Simulation summary

With B3LYP-D4/C-PCM, we obtain for the third transition state in the aqueous oxidation of the Si-Sn bond of SiH3-SnH3 (a cluster model of SiGeSn) by HO2⁻ (3 further explicit waters, etchant at 1 mol/L, multistep oxidation; at this point: Sn-O forms and O-O breaks) a length of the Si–Sn bond to the leaving group of 5.201 Å and an unsigned wavenumber of the imaginary mode of 452 cm-1.